the reaction Al(CH3)2Cl* → Al(CH3)2* + Cl* on Al/Sc-terminated Al3Sc(111) precovered with 4.3 N(CH3)2 per nm², 1.16 nm² cell; r²SCAN+rVV10//rev-vdW-DF2 (remark: the same calculation in rev-vdW-DF2 missed its lab check on clean surfaces' barriers; the surface itself rearranges; the layer rearranges into a higher form than its reference, and a lower one may exist; an adsorbed state may be short-lived; the barrier may be far too high, as the path may not begin at the reactant's lowest pose; a lower path, on which other bonds change too, may exist); ETS − EIS, with the adsorbed reactant as initial state 1.41 eV
bare RuAl(110), ordered monolayer of the sulfonic acid C10H5F17O3S (R-SO3H → RSO3* + ½ H2, R = 1H,1H,2H,2H-perfluorodecyl), 2.66 molecules per nm², 1 per cell; BEEF-vdW on rev-vdW-DF2 geometries (remark: this kind of calculation missed its lab check; r2SCAN+rVV10's magnetism here may be an artefact; such changes were mostly too negative); coating-induced work function change -0.25 eV
short-circuited TiN(111)/ZrO2(001)/TiN(111) capacitor with a polar Pca2_1 film and Ti-terminated electrodes, 8 cation planes thick, rock-salt TiN strained to fit the film, abrupt single-domain model, polarization counted from cubic fluorite, with 1/2 O removed and 1/2 N added for each outermost cation at its top interface, polarized away from the top interface; LDA on r²SCAN+rVV10 geometries (remark: not checked against measurements; a band edge is near the Fermi level in r2SCAN+rVV10, so carriers may spill into the film); out-of-plane electric field Ez inside the film (negative if antiparallel to P) -3.2 MV/cm
4H-SiC(000-1), with one H on each top C atom, after adsorbing 24.4 O per nm², reaction 1/2 O2(g) → O(surface), 0.98 nm² cell; RPBE//r²SCAN+rVV10 (remark: r2SCAN+rVV10 missed its lab check on metals; a rebuilt layer, which a real surface needn't reach; on the hexagonally stacked one of this polytype's two terraces); ΔEr averaged over coverage from 0 to this value -2.84 eV; incremental reaction energy, averaged from 12.2 per nm² up to this coverage -3.06 eV
hexagonal GaN, substitutional silicon impurity at the nitrogen site (Si_N), neutral, 1 unpaired electron, 1e20 defects/cm³, averaged over directions; PBEsol (partly with r²SCAN force constants) + T-matrix and Boltzmann transport (remark: the same calculation in r2SCAN missed its lab check; leaves out scattering by the defect's spin or reorientation; the change in the bonds probably reaches beyond the atoms calculated; from a small supercell, whose images affect the defect strongly); LTC at room temperature with the defect modelled solely by its mass difference ΔM 219 W/m·K; lattice thermal conductivity κL at room temperature including only the force-constant perturbation of the defect 76.4 W/m·K
bare rutile SnO2(110), ordered monolayer of the thiol C11H24OS (R-SH → RS* + H*, R = 11-hydroxyundecyl, H* on a surface anion), 4.66 molecules per nm², 2 per cell; rev-vdW-DF2 (remark: this kind of calculation missed its lab check; sensitive to the slab's thickness); monolayer thickness (top atom of the uncoated surface to top atom of the molecules, excluding H) 14.1 Å
am-Al2O3 with a surface F concentration of 7.2 at./nm², intact adsorbed GaEt3, coverage 0.90 per nm²; r²SCAN on r²SCAN+rVV10 geometries (remark: one small patch, and a learned potential made the glass; the surface is metastable, as it has a lower form; a bond of the surface opens); change in vacuum level on adsorption (after minus before) -0.86 eV
monoclinic ZrO2 [P21/c], substitutional rhodium impurity at the zirconium site (Rh_Zr), charge 0, spin 1/2, about C1 symmetry, nucleus: Zr with 7 O at 2.07 to 2.27 Å, 3.61 Å from the atom with the most spin; HSE06 (remark: hardly checked against measurements for such a metal; the isotropic part is numerically unsure by about 3 MHz; the isotropic part lacks core polarization); ⁹¹Zr principal hyperfine coupling constant of smallest magnitude -2.69 MHz; zirconium-91 principal hyperfine coupling (intermediate in magnitude) -2.80 MHz; largest-magnitude principal value of the ⁹¹Zr hyperfine tensor -5.87 MHz
MeOH adsorbed on α-quartz SiO2(0001) with 9.7 F per nm², coverage 0.70 per nm², intact; r²SCAN+rVV10; d_min(O_ads-Si_surf) 2.11 Å; smallest H-acceptor separation among adsorbate-donated O-H···F hydrogen bonds 1.98 Å; largest-magnitude change in C-O bond length on adsorption (signed) 0.022 Å; largest-magnitude change in C-H bond length on adsorption (signed) -0.009 Å; largest-magnitude change in O-H bond length on adsorption (signed) 0.007 Å
reaction ScCp2Cl(g) + 10 SiHCl3(g) → ScSi(s) + 6 SiCl4(g) + 3 SiCl2(g) + 5 C2H2(g) + 9/2 H2(g) + HCl(g); RPBE//rev-vdW-DF2 (remark: this method missed its lab check, putting depositions too far uphill); E_elec(products) − E_elec(reactants) 16.57 eV; reaction Gibbs energy at 200 °C with all gaseous species at partial pressures of 1 bar 10.14 eV; reaction Gibbs energy at 300 °C with all gaseous species at partial pressures of 1 bar 8.97 eV; reaction Gibbs energy at 400 °C with all gaseous species at partial pressures of 1 bar 7.79 eV
In-Ga-O in the amorphous phase (In:Ga at. ratio 1:5), O atom (bonded to 4 Ga; 3.03 Å from the defect) at an O vacancy (charge 0; the missing O was bonded to 3 Ga; nearest metals Ga at 1.4 Å, Ga at 1.7 Å, Ga at 2.8 Å, Ga at 3.1 Å and Ga at 3.3 Å); HSE06 on r²SCAN geometries (remark: such values missed their lab check; a learned potential made the glass; includes a lasting rearrangement of the glass; the sign means little, as η is near 1); oxygen-17 quadrupolar coupling C_Q 2.78 MHz
amorphous Ga-Zn oxide (Ga:Zn = 1:5), Zn atom (bonded to 4 O; 2.71 Å from the defect) (the higher in coupling of 2 such) at an O vacancy (charge +2; the missing O was bonded to 1 Ga and 2 Zn; nearest metals Ga at 2.4 Å, Zn at 2.7 Å, Zn at 2.7 Å, Zn at 2.7 Å and Zn at 2.8 Å); r²SCAN (remark: such values missed their lab check; a learned potential made the glass); ⁶⁷Zn NQCC (C_Q) 25.7 MHz; quadrupolar asymmetry 0.17
wurtzite ZnO [P63mc], substitutional gold impurity at the zinc site (Au_Zn), net spin 0 μB at charge +1 and 1 μB at charge 0; DD-r²SCAN; mass-weighted atomic displacement between the relaxed +1 and 0 charge states 7.05 amu^½ Å; max. atomic displacement, +1/0 0.90 Å
amorphous In-Ga-Zn oxide (In:Ga:Zn = 1:4:1), O atom (bonded to 3 Ga; 3.06 Å from the defect) at an O vacancy holding one H (charge -1; as H on metal; the missing O was bonded to 3 Ga; nearest metals Ga at 1.7 Å, Ga at 1.7 Å, Ga at 1.7 Å, Ga at 3.5 Å and Ga at 3.7 Å); LAK on r²SCAN geometries (remark: such values missed their lab check; a learned potential made the glass; metals trap two of the electrons, and in HSE06 such forms are almost never as stable as charge +1; the sign means little, as η is near 1); oxygen-17 quadrupolar coupling C_Q 4.67 MHz
NiCl2* + H* → NiCl* + HCl* on Al/Ni-terminated NiAl(110) with 12.8 H·nm⁻² preadsorbed, 0.94 nm² cell; rev-vdW-DF2 (remark: the layer rearranges into a higher form than its reference, and a lower one may exist); breaking Ni-Cl bond distance at the TS 3.30 Å; Cl-H bond length in the transition state (forming bond) 1.33 Å; rigid-slab imaginary frequency at the first-order saddle point, given as a positive number 30 cm^-1; net Bader charge of the adsorbate at the transition state -0.83 e; ZPE correction to Ea,fwd -0.04 eV
bare Mo(110), C atom (in C2H6Al; bonded to 3 H and Al) of the adsorbed product of the step AlHMe2 → AlMe2* + H*, coverage 0.89 per nm²; PBEsol ΔSCF on r²SCAN+rVV10 geometries (remark: its lab check passed, but had no case like this; the product may have lower forms); C 1s core-level binding energy relative to EF (calibrated against one experimental peak) 283.40 eV
reaction Rh(CH2CHCHCH2)(Cp)* → Rh(cyclo[CCHCHCHCH])(CH2CHCHCH2)* + H* on Rh(100); rev-vdW-DF2 (remark: this method puts whole depositions too far uphill; an adsorbate's ring lies on the surface, and has nearly left its metal); ΔE of reaction with adsorbates at infinite separation -0.65 eV
amorphous indium gallium zinc oxide with an atomic ratio of In:Ga:Zn = 2:3:1, Ga atom (bonded to 6 O; to 4 O without the defect; 2.60 Å from the defect) at interstitial H (charge -1; as a hydroxyl; nearest metals Zn at 2.3 Å, Zn at 2.4 Å, In at 2.6 Å, Ga at 2.6 Å and Ga at 2.7 Å); LAK on r²SCAN geometries (remark: such values missed their lab check; a learned potential made the glass; metals trap two of the electrons, and in HSE06 such forms are almost never as stable as charge +1; includes a lasting rearrangement of the glass); ⁷¹Ga quadrupolar coupling constant C_Q -9.0 MHz
wurtzite AlN, calcium-gallium pair (Ca_Al–Ga_Al), charge +1, spin 1, about C1 symmetry, nucleus: Al with 4 N at 1.85 to 1.93 Å, 1.93 Å from the atom with the most spin; r²SCAN on HSE06 geometries (remark: the isotropic part lacks core polarization); a_iso(²⁷Al) -11.2 MHz; ²⁷Al anisotropic hyperfine constant b (A∥ = a + 2b) 0.34 MHz
bare β-Ga2O3(010), ordered monolayer of the alcohol C18H38O (R-OH → RO* + H*, R = octadecyl, H* on a surface anion); rev-vdW-DF2 (remark: not checked against measurements; the uncoated surface has a lower, rebuilt form; a small difference, which magnifies errors); ΔE per added molecule (2.91 → 4.37 molecules/nm², ΔE < 0 favorable) -2.8 eV
2H-MoTe2, interstitial potassium (K_i), in the growth that favours it most, with chemical potentials relative to the elements of -1.86 eV for K; r²SCAN+rVV10 with HSE06 band edges (remark: a lower state may be missing; not converged with the cell's size; not checked against measurements); E_f(q = +1, EF = E_VBM) 2.10 eV; energy of defect formation with the Fermi level at the gap centre 2.70 eV
the gas-phase protolysis GeH(NH2)3 + NH3 → Ge(NH2)4 + H2; PBE0-D3(BJ)//ωB97X-D3(BJ) (remark: the same calculation in ωB97M-V missed its lab check on activation energies); activation enthalpy at 298 K relative to the separated reactants on the singlet surface 143.0 kJ mol⁻¹
interstitial Sb in amorphous Ru50Zr50, relaxed from the largest voids, mean over sites; r²SCAN (remark: a learned potential made the glass); net Bader charge on Sb in the relaxed resting position -0.79 e; volume assigned to antimony at rest by Bader partitioning of the charge density 24.5 Å3; atomic magnetic moment of Sb at a local energy minimum 0 μB; nearest-neighbor distance of Sb in the relaxed structure 2.71 Å
hydroxylated bixbyite In2O3(111), with 3.4 bridging OH per nm², Cl atom (bonded to In of the surface; accepting an H bond from O) of reacted HCl (split into Cl (on In) and H (on O)), coverage 0.56 per nm²; PBEsol ΔSCF on r²SCAN+rVV10 geometries (remark: its lab check passed, but had no case like this; other products may be lower); Cl 2p3/2 binding energy (referenced to the vacuum level of the adsorbate-free surface, calibrated to one measured line) 202.87 eV